aqueous conversion of [ZrF3(OH)(H2O)4] (dodecahedral, singlet) to [ZrF3(OH)(H2O)2] (octahedral, singlet), equation balanced using liquid H2O
functional: ωB97M-V/SMD//B3LYP-D4 with 12 explicit outer waters and a learned potential's vibrations
remark: not checked against measurements; unsure by about 10 kJ/mol
standard-state Gibbs free energy change (25 °C): 1.0 kJ/mol

aqueous conversion of [VO(OH)(H2O)4]⁺ (distorted octahedral, doublet) to [VO(OH)(H2O)3]⁺ (trigonal bipyramidal, doublet), equation balanced using liquid H2O
functional: LC-ωPBE-D3(BJ)/SMD//B3LYP-D4 with no outer waters
remark: not checked against measurements
standard-state Gibbs free energy change (25 °C): -4.4 kJ/mol

aqueous conversion of [TaF5(H2O)2] (capped octahedral, singlet) to [TaF5(H2O)] (octahedral, singlet), equation balanced using liquid H2O
functional: ωB97M-V/SMD//B3LYP-D4 with no outer waters
remark: not checked against measurements
standard-state Gibbs free energy change (25 °C): -20.0 kJ/mol

the aqueous conversion of [CuF(OH)(H2O)3] (square pyramidal, doublet) to [CuF(OH)(H2O)2] (square planar, doublet), balanced by liquid water
functional: LC-ωPBE-D3(BJ)/SMD//B3LYP-D4 with no outer waters
remark: not checked against measurements
standard-state Gibbs free energy change (25 °C): -5.2 kJ/mol

aqueous conversion of [In(HPO4)(H2O)5]⁺ (octahedral, singlet, ligand bound by 1 phosphoryl O, protonated at phosphoryl O) to [In(HPO4)(H2O)6]⁺ (pentagonal bipyramidal, singlet, ligand bound by 1 phosphoryl O, protonated at phosphoryl O), balanced by liquid water; ligand, in any protonation state: phosphate
functional: ωB97M-V/SMD//B3LYP-D4 with no outer waters
remark: not checked against measurements
standard-state Gibbs free energy change (25 °C): 21.8 kJ/mol

aqueous conversion of C7H5NO4 (singlet, protonated at carboxyl O ×2) to C7H5NO4 (singlet, protonated at carboxyl O and ring N), ligand, in any protonation state: dipicolinate
functional: r²SCAN-D4/SMD//B3LYP-D4 with no outer waters
remark: not checked against measurements
standard-state Gibbs free energy change (25 °C): 8.9 kJ/mol

aqueous conversion of [Co(C2O4)(OH)(H2O)3]⁻ (octahedral, quartet, ligand bound by 2 carboxyl O) to [Co(C2O4)(OH)(H2O)2]⁻ (trigonal bipyramidal, quartet, ligand bound by 2 carboxyl O), balanced by liquid water; ligand, in any protonation state: oxalate
functional: ωB97M-V/SMD//B3LYP-D4 with no outer waters
remark: not checked against measurements
standard-state Gibbs free energy change (25 °C): 5.9 kJ/mol

aqueous conversion of [Ni(NO3)2(H2O)4] (octahedral, triplet, ligand bound by 2 O) to [Ni(NO3)2(H2O)3] (octahedral, triplet, ligand bound by 3 O), balanced by liquid water; ligand, in any protonation state: nitrate
functional: LC-ωPBE-D3(BJ)/SMD//B3LYP-D4 with no outer waters
remark: not checked against measurements
standard-state Gibbs free energy change (25 °C): 0.0 kJ/mol

aqueous conversion of [Hf(H3SiO4)(OH)(H2O)5]²⁺ (distorted pentagonal bipyramidal, singlet, ligand bound by 1 O, protonated at O ×3) to [Hf(H3SiO4)(OH)(H2O)6]²⁺ (dodecahedral, singlet, ligand bound by 1 O, protonated at O ×3), balanced by liquid water; ligand, in any protonation state: silicate
functional: LC-ωPBE-D3(BJ)/SMD//B3LYP-D4 with no outer waters
remark: not checked against measurements
standard-state Gibbs free energy change (25 °C): 15.2 kJ/mol

aqueous conversion of [Ta(C6H4O2)2(OH)(H2O)2] (pentagonal bipyramidal, singlet, ligand bound by 4 phenolic O) to [Ta(C6H4O2)2(OH)(H2O)] (octahedral, singlet, ligand bound by 4 phenolic O), balanced by liquid water; ligand, in any protonation state: catecholate
functional: LC-ωPBE-D3(BJ)/SMD//B3LYP-D4 with no outer waters
remark: not checked against measurements
standard-state Gibbs free energy change (25 °C): -8.5 kJ/mol

aqueous conversion of [Fe(C2H8NO)2(OH)2(H2O)2]³⁺ (octahedral, sextet, ligand bound by 2 alcohol OH, protonated at amine N ×2 and coordinated alcohol O ×2) to [Fe(C2H7NO)2(H2O)3]³⁺ (octahedral, sextet, ligand bound by 1 alcohol O, 1 alcohol OH and 1 amine N, protonated at amine N and coordinated alcohol O), balanced by liquid water; ligand, in any protonation state: ethanolamine
functional: r²SCAN-D4/SMD//B3LYP-D4 with no outer waters
remark: not checked against measurements
standard-state Gibbs free energy change (25 °C): 1.5 kJ/mol

aqueous conversion of [Hf(C2H3O2)(OH)4(H2O)]⁻ (octahedral, singlet, ligand bound by 1 carboxyl O) to [Hf(C2H3O2)(OH)4]⁻ (octahedral, singlet, ligand bound by 2 carboxyl O), balanced by liquid water; ligand, in any protonation state: acetate
functional: LC-ωPBE-D3(BJ)/SMD//B3LYP-D4 with no outer waters
remark: not checked against measurements
standard-state Gibbs free energy change (25 °C): -1.8 kJ/mol

aqueous conversion of [MoO2(C3H5O3)(OH)(H2O)] (distorted octahedral, singlet, ligand bound by 1 alcohol O and 1 carboxyl O, protonated at carboxyl O) to [MoO2(C3H5O3)(OH)] (trigonal bipyramidal, singlet, ligand bound by 1 alcohol O and 1 carboxyl O, protonated at carboxyl O), balanced by liquid water; ligand, in any protonation state: L-lactate
functional: r²SCAN-D4/SMD//B3LYP-D4 with no outer waters
remark: not checked against measurements
standard-state Gibbs free energy change (25 °C): 0.6 kJ/mol

aqueous conversion of [Hf(OH)(H2O)7]³⁺ (dodecahedral, singlet) to [Hf(OH)(H2O)6]³⁺ (pentagonal bipyramidal, singlet), equation balanced using liquid H2O
functional: LC-ωPBE-D3(BJ)/SMD//B3LYP-D4 with no outer waters
remark: not checked against measurements
standard-state Gibbs free energy change (25 °C): -0.7 kJ/mol

the aqueous conversion of [Zr(C2O4)2(H2O)4] (square antiprismatic, singlet, ligand bound by 4 carboxyl O) to [Zr(C2O4)2(H2O)5] (tricapped trigonal prismatic, singlet, ligand bound by 4 carboxyl O), balanced by liquid water; ligand, in any protonation state: oxalate
functional: ωB97M-V/SMD//B3LYP-D4 with no outer waters
remark: not checked against measurements
standard-state Gibbs free energy change (25 °C): 30.1 kJ/mol

aqueous conversion of [TiCl(H2O)5]³⁺ (octahedral, singlet) to [TiCl(H2O)7]³⁺ (square antiprismatic, singlet), equation balanced using liquid H2O
functional: LC-ωPBE-D3(BJ)/SMD//B3LYP-D4 with no outer waters
remark: not checked against measurements
standard-state Gibbs free energy change (25 °C): 41.7 kJ/mol